First-principles data

| compound | space group | case | theory | remark | result |
|---|---|---|---|---|---|
| pristine Ru(0001) | - | F atom (bonded to C; F-C 1.38 Å; one of 2 alike) of intact adsorbed hexafluorobutadiene, 0.99 nm⁻² coverage | PBEsol ΔSCF on r2SCAN+rVV10 geometries | not checked against measurements | shift in fluorine 1s binding energy, referred to the vacuum level by adding the adsorbate-free surface's work function, from that of C-bonded F lying 1.35 Å from its heavy neighbor in C4F6 vapor -3.45 eV |
| regular Si-Si bond with added S near the interface of nitrided SiO2 on Si(001) | - | depth in Si = 1.2 Å, relative to interface 1 | HISS | one site in one model; not checked against measurements | passivation reaction energy (negative if exothermic) exchanging atoms with orthorhombic S8 (Fermi level at mid-gap of Si) -0.49 eV; passivation reaction energy (negative if exothermic) from H2S, releasing H2 (Fermi level at mid-gap of Si) 0.00 eV |
| bare TiN(100) versus amorphous SiO2 with 4.1 OH per nm² | - | initial uptake of tricarbonyl(cycloheptatriene)molybdenum after the inhibitor butanal (100 Pa; a full layer wherever it stays), precursor at 10 Pa | transition-state theory on optB88-vdW//r2SCAN+rVV10 (no better than guessing on published processes) | r2SCAN+rVV10 missed its lab check on sticking probabilities; first steps on ideal surfaces, not a film's selectivity; one patch of a glass that a learned potential made; the limits are for a further step that takes 1 s or no time; the slab has a lower form; this approach missed its lab check on selectivity; uptake on SiO2 may be too low; uptake on TiN(100) may be too low | lower limit of lg(r_TiN(100)/r_SiO2) at 150 °C -34.6; lower limit of lg(r_TiN(100)/r_SiO2) at 250 °C -26.5; lower limit of lg(r_TiN(100)/r_SiO2) at 350 °C -22.6; upper limit of the common logarithm of the ratio of the uptake rate on the (100) surface of TiN to that on SiO2 at 150 °C -30.9; upper limit of the common logarithm of the ratio of the uptake rate on the (100) surface of TiN to that on SiO2 at 250 °C -22.9; upper limit of the common logarithm of the ratio of the uptake rate on the (100) surface of TiN to that on SiO2 at 350 °C -17.5 |
| (010) surface of β-Ga2O3, hydroxylated with 5.8 terminal and 5.8 bridging OH groups per nm², following replacement of 11.6 of these groups per nm² with chlorine atoms | - | simulation cell with a 1.37 nm² cross-section parallel to the surface | rev-vdW-DF2//r2SCAN+rVV10 | a rebuilt layer, which a real surface needn't reach | vacuum potential energy step change from the unmodified surface, relative to the deep-slab potential 1.48 eV |
| wurtzite aluminium nitride | P63mc | Al-site vacancy (V_Al), μ_tot(q = 0) = 3 μB, μ_tot(q = -1) = 2 μB | HISS + one-dimensional multiphonon theory with HSE06 coupling | from an extrapolated curve; other routes probably dominate; such values missed their lab check badly, and real capture can be far faster | direct multiphonon hole capture cross-section at 300 K, charge state -1 2.2e-20 cm² |
| β-ZrF4(-111) | - | reaction ZrCl3* + F* → Zr vacancy + ZrFCl3(g) at a top Zr atom (originally bonded to 6 F), 1.80 nm² cell | RPBE//r2SCAN+rVV10 | not checked against measurements; a state may be metastable | desorption energy of the etching product -0.46 eV |
| amorphous InGaZnO4 | - | Zn atom (bonded to 4 O; 2.39 Å from the defect) at interstitial H (charge +1; as a hydroxyl; nearest metals Zn at 2.2 Å, Zn at 2.4 Å, In at 2.5 Å, Ga at 2.7 Å and Ga at 2.8 Å) | r2SCAN meta-GGA | not checked against measurements; a learned potential made the glass; without the cell's charged background, about 0.2 eV higher per unit of positive charge; with the core hole its sign may differ | initial-state zinc 1s core-electron binding energy minus its mean value in the film without defects 0.09 eV; initial-state Zn 1s core-level binding energy shift relative to the same atom in the defect-free structure -0.18 eV |
| α-cristobalite SiO2(101) surface with 4.9 single silanol groups/nm² | - | reaction O-H* + NbF5 → O-NbF4* + HF (first ligand exchange), calculated in a cell of 1.63 square nanometers | rev-vdW-DF2//r2SCAN+rVV10 | not checked against measurements | binding energy of the reactant to the surface (negative if bound) -1.06 eV; energy of reaction ΔE_r (reactants and products both separated) 0.02 eV; final-state energy with the by-product desorbed, referenced to the isolated reactants (best site found) -0.49 eV; relative energy of the adsorbed product state before desorption (separated reactants = 0) -0.91 eV; desorption energy of the gas-phase product 0.92 eV |
| clean m-HfO2(-111) | - | surface Hf atom (bonded to 6 O, and to C of the adsorbate; 0.8 Å below the adsorbate-free surface's top heavy atom) beside intact adsorbed InMe3, 0.76 nm⁻² coverage | HSE06 ΔSCF on r2SCAN+rVV10 geometries | its lab check passed, but had no case like this; less sure for a transition metal in a compound | E_B(Hf 4f7/2) − E_B(substrate Hf 4f7/2) 0.07 eV |
| β-phase Si3N4 (0001) surface functionalized with chlorine at 6.0 atoms/nm² and NH at 6.0 groups/nm² | - | etch step (*N)2(*NH)SiCl + HF(g) → (*N)2(*NH)SiF + HCl(g) (HF replacing Cl), computational cell spanning 1.50 nm² in the surface plane | HSE06-D3(BJ)//r2SCAN+rVV10 with a ωB97M-V cluster correction | not checked against measurements | adsorption energy ΔE_ads of the unreacted species (more negative = more strongly bound) -0.15 eV; energy of reaction for infinitely separated reactants and products -0.53 eV; relative energy of the adsorbed product state (separated reactants = 0) -0.76 eV; desorption energy of the gas-phase product 0.23 eV |
| amorphous In-Ga oxide (In:Ga = 2:1) | - | Ga atom (bonded to 4 O; to 5 O without the defect; 2.72 Å from the defect) at interstitial H (charge -1; as a hydroxyl; nearest metals Ga at 2.3 Å, In at 2.6 Å, Ga at 2.7 Å, In at 3.0 Å and Ga at 3.5 Å) | HSE06 on r2SCAN geometries | such values missed their lab check; a learned potential made the glass; it may ionize in a larger cell; metals trap two of the electrons, and in HSE06 such forms are almost never as stable as charge +1; includes a lasting rearrangement of the glass | ⁷¹Ga quadrupole coupling constant (C_Q) -15.4 MHz |
| Pd(111) with one Pd atom 2.3 Å below the surface replaced by Sb | - | - | BEEF-vdW on rescaled rev-vdW-DF2 geometries | the same calculation in rev-vdW-DF2 missed its lab check on pure metals | ΔE_sub (Sb from SbH3(g) − 3/2 H2(g), Pd to Pd(s)) -3.46 eV; E_segr from a like site at 4.5 Å depth to this site (negative if exothermic) -0.08 eV |
| elementary step SiH2F2* → SiH2F* + F* on the Si-terminated (011) surface of IrSi (axes b < a < c) | - | - | RPBE//rev-vdW-DF2 | not checked against measurements | ΔE_rxn (species adsorbed separately) -1.33 eV |
| gas-phase reaction AlMe3(SMe2) → AlMe3 + Me2S | - | - | a collision-limit estimate on r2SCAN-D4//PBE0-D3(BJ) | not checked against measurements | log₁₀ of the upper-bound high-pressure-limit rate coefficient in s⁻¹ at 200 °C 9.6; log₁₀ of the upper-bound high-pressure-limit rate coefficient in s⁻¹ at 300 °C 10.9; log₁₀ of the upper-bound high-pressure-limit rate coefficient in s⁻¹ at 400 °C 11.9 |
| amorphous indium gallium oxide with an atomic In:Ga ratio of 1:1 | - | In atom (bonded to 6 O; 3.23 Å from the defect) at interstitial H (charge -1; as a hydroxyl; nearest metals Ga at 2.4 Å, Ga at 2.5 Å, Ga at 2.5 Å, Ga at 2.8 Å and In at 2.9 Å) | r2SCAN meta-GGA | not checked against measurements; a learned potential made the glass; it may ionize in a larger cell; metals trap two of the electrons, and in HSE06 such forms are almost never as stable as charge +1; includes a lasting rearrangement of the glass; without the cell's charged background, about 0.2 eV higher per unit of positive charge; with the core hole its sign may differ | initial-state indium 1s core-electron binding energy minus its mean value in the film without defects -0.45 eV; initial-state In 1s core-level binding energy shift relative to the same atom in the defect-free structure -0.54 eV |
| otherwise H-covered Ge(110) | - | reaction Si4H10(g) → Si2H5* + Si2H5* (dissociative adsorption) at two bonded surface atoms (bare Ge and bare Ge), 1.36 nm² cell | RPBE//r2SCAN+rVV10 | r2SCAN+rVV10 missed its lab check on barriers | E_a from the adsorbed state 1.02 eV; transition-state energy relative to the separated reactants 1.43 eV; reverse barrier 1.87 eV; overall reaction barrier, maximum energy rise from any state to a subsequent state 1.43 eV |